Computed values

Compound  System  Method  Remark  E$_{TS}$ relative to the separated reactants [eV]  Activation barrier from the adsorbed state [eV]
amorphous SiO$_2$ surface with an OH density of 4.1 nm⁻²  reaction O-[C5H13O2Si]* + HfCp2Me2 → O-Hf(C5H5)2Me* + [C5H13O2Si]Me (HfCp2Me2 = bis(cyclopentadienyl)dimethylhafnium) at a full inhibitor layer of trimethoxy(propyl)silane (bound by Si(nPr)(OMe)3 + H* → SiC5H13O2* + CH4O; 2.8 per nm²), less one molecule per cell,, surface cell area 1.45 nm²  rev-vdW-DF2//r2SCAN+rVV10  not checked against measurements; a higher saddle may lie on the way; from a constrained structure, not a true saddle; one patch of a glass that a learned potential made; the slab has a lower form  1.71  2.43